First-principles data

cubic AgTeF₆ (space group Fm3̄m) (+2.4% (111) biaxial strain, out-of-plane dimension fixed) was studied in DFT-PBEsol, where its electronic density of states near the Fermi level (within about 0.2 eV) equals 0.181 states/eV per atom, its elastic strain energy equals 5.938 meV/atom and its mean in-plane normal stress in the tension-positive convention equals 1.843 GPa.

Within optPBE-vdW, orthorhombic V₆MoRh (space group Cmmm) is found to have an electronic density of states near the Fermi level (within about 0.2 eV) of 0.868 states/eV per atom.